Ti4VCrC4 (#12), neutral Vac(C) (next to 1 Cr, 3 Ti and 2 V), 30-atom cell by r2SCAN meta-GGA -> D(E) averaged from about 0.4 eV below to about 0.4 eV above E_F 0.592 states/eV per atom
body-centered cubic Rb, neutral H(i), 32-atom cell by GGA-PBEsol -> D(E) averaged from about 0.4 eV below to about 0.4 eV above E_F 0.843 states/eV per atom
PdPt3Hg2Te6 (#164) by r2SCAN meta-GGA -> D(E) averaged from about 0.4 eV below to about 0.4 eV above E_F 0.248 states/eV per atom, ΔE_mix vs. P-3m1 Pt2HgTe3 and P-3m1 Pd2HgTe3 5.012 meV/atom
ordered Si0.75Ge0.25 (#9) by GGA-PBEsol -> D(E) averaged from about 0.4 eV below to about 0.4 eV above E_F 0.146 states/eV per atom, ΔH_mix from the Ia-3 end members Si and Ge 15.44 meV/atom
SbVTe2Se2, sheet by GGA-PBE -> D(E) averaged from about 0.4 eV below to about 0.4 eV above E_F 0.502 states/eV per atom, spin polarization ratio near the Fermi energy 37.82 %, largest on-site spin moment 1.235 μB
TaWN2 (#25), neutral V(W), 32-atom cell by vdW-DF -> D(E) averaged from about 0.4 eV below to about 0.4 eV above E_F 0.230 states/eV per atom
VCr (Pm-3m) by r2SCAN meta-GGA -> D(E) averaged from about 0.4 eV below to about 0.4 eV above E_F 0.901 states/eV per atom, ħω_p (directional average) 7.420 eV, orientation-averaged ρλ product 5.358 10⁻¹⁶ Ω m²
Ti5Al2C3 (#166), Pb(Al), 16.7% Pb by DFT-LDA -> D(E) averaged from about 0.4 eV below to about 0.4 eV above E_F 0.349 states/eV per atom
TiCo2Be (#225), W(Ti), 25% W by r2SCAN meta-GGA (remark: doubtful) -> D(E) averaged from about 0.4 eV below to about 0.4 eV above E_F 0.492 states/eV per atom
fcc In by revPBE -> D(E) averaged from about 0.4 eV below to about 0.4 eV above E_F 0.511 states/eV per atom
Ti5NbN6 (#12), neutral C(i), 36-atom cell by GGA-PBEsol -> D(E) averaged from about 0.4 eV below to about 0.4 eV above E_F 0.394 states/eV per atom
ordered Cd0.6Zn0.4O (#166), neutral V(Cd) (site 1 of 2), 30-atom cell by GGA-PBEsol -> D(E) averaged from about 0.4 eV below to about 0.4 eV above E_F 0.348 states/eV per atom
ordered PtS0.5Se1.5 (#156), P(S), 1 in 4 by r2SCAN+rVV10 -> D(E) averaged from about 0.4 eV below to about 0.4 eV above E_F 0.187 states/eV per atom
epsilon-Fe2N-type W2C by GGA-PBE -> D(E) averaged from about 0.4 eV below to about 0.4 eV above E_F 0.549 states/eV per atom
IrPt2Cu3 (#156), Ga(Pt) (next to 6 Cu and 6 Pt), 12.5% Ga by DFT-LDA -> D(E) averaged from about 0.4 eV below to about 0.4 eV above E_F 0.751 states/eV per atom, largest on-site spin moment 0.001 μB
MoSiC2 (#186), neutral V(C) (next to 3 Mo and 1 Si), 32-atom cell by DFT-LDA -> D(E) averaged from about 0.4 eV below to about 0.4 eV above E_F 0.469 states/eV per atom
NbMoWS6 (#1) by PBE+D3(BJ) (remark: doubtful) -> D(E) averaged from about 0.4 eV below to about 0.4 eV above E_F 0.322 states/eV per atom
NbMoS3Se (#156) by r2SCAN meta-GGA -> D(E) averaged from about 0.4 eV below to about 0.4 eV above E_F 0.348 states/eV per atom
NbWTe4 (#187) by r2SCAN+rVV10 -> D(E) averaged from about 0.4 eV below to about 0.4 eV above E_F 0.439 states/eV per atom
ordered W0.2Mo0.8C (#38), neutral V(C) (site 1 of 3), 30-atom cell by GGA-PBEsol -> D(E) averaged from about 0.4 eV below to about 0.4 eV above E_F 0.287 states/eV per atom
IrCo3 (#187) by r2SCAN meta-GGA -> D(E) averaged from about 0.4 eV below to about 0.4 eV above E_F 0.866 states/eV per atom, spin polarization ratio near the Fermi energy -41.40 %, largest on-site spin moment 2.002 μB
HfTi5N6 (#10) by revPBE -> D(E) averaged from about 0.4 eV below to about 0.4 eV above E_F 0.396 states/eV per atom
rock-salt MnO (#225), neutral V(Mn), 32-atom cell by GGA-PBEsol (remark: not the ground state) -> D(E) averaged from about 0.4 eV below to about 0.4 eV above E_F 0.535 states/eV per atom, spin polarization ratio near the Fermi energy 32.86 %, net spin magnetisation per cell 67.19 μB, largest on-site spin moment 4.156 μB
Heusler MnFe2Al, Co(Fe), 1 in 16 by GGA-PBEsol (remark: not the ground state) -> D(E) averaged from about 0.4 eV below to about 0.4 eV above E_F 0.856 states/eV per atom, spin polarization ratio near the Fermi energy 75.06 %, net spin magnetisation per cell 17.03 μB, largest on-site spin moment 2.171 μB
Si8CGe7 (#38), Sb(Ge) (site 2 of 4), 7.14% Sb by GGA-PBEsol -> D(E) averaged from about 0.4 eV below to about 0.4 eV above E_F 0.080 states/eV per atom
1T-NbS2 by r2SCAN+D3(BJ) -> D(E) averaged from about 0.4 eV below to about 0.4 eV above E_F 0.515 states/eV per atom, highest zone-center phonon frequency of the computed cell 402.3 cm⁻¹
Pt6Ge2Si (#174) by GGA-PBE -> D(E) averaged from about 0.4 eV below to about 0.4 eV above E_F 0.211 states/eV per atom
ScGeSbTe4 (R3m) by r2SCAN+rVV10 (remark: doubtful) -> D(E) averaged from about 0.4 eV below to about 0.4 eV above E_F 0.102 states/eV per atom
Nb2Si3C5 (#44), B(C) (site 3 of 3), 4% B by r2SCAN meta-GGA (remark: doubtful: the cells may differ in a second way, such as a distortion that only some of them made, so their differences needn't come from the stated change) -> D(E) averaged from about 0.4 eV below to about 0.4 eV above E_F 0.348 states/eV per atom
TiMoAl6 (#12), neutral Mo(Al) (next to 8 Al, 2 Mo and 2 Ti), 24-atom cell by r2SCAN meta-GGA -> D(E) averaged from about 0.4 eV below to about 0.4 eV above E_F 0.382 states/eV per atom
Mo2CuAl5 (#123), neutral B(i), 32-atom cell by LAK -> D(E) averaged from about 0.4 eV below to about 0.4 eV above E_F 0.147 states/eV per atom
LiInW2O6 (#225) by DFT-LDA -> D(E) averaged from about 0.4 eV below to about 0.4 eV above E_F 0.227 states/eV per atom